DFT results

crystal, functional, minimum Al-Al distance [Å]
the Σ75 (7-51)[11-2] symmetric tilt grain boundary in fcc Al, r²SCAN, 2.63